Task: estimate the PBEsol result for Fe2 Mn1 Ni9 (space group P4/mmm).
Answer: V/N 10.7 Å³/atom

Task: estimate the PBE+D3(BJ) result for Hf1 Se4 Ti1 (space group P-3m1).
Answer: lowest ω_opt(Γ) (< 0 if imaginary) 30.18 cm^-1

Task: estimate the HSE06@PBE result for HfSiO4 (space group F-43m) (+2% biaxial strain in the (001) plane).
Answer: calculated band gap 6.29 eV
As measured, unstrained HfSiO4 (amorphous) has a band gap of 6.0 eV.

Q: What does PBE+D3(BJ) give for As2 Pb1 Sn1 (space group R3m)?
A: The V/N is 33.7 Å³/atom.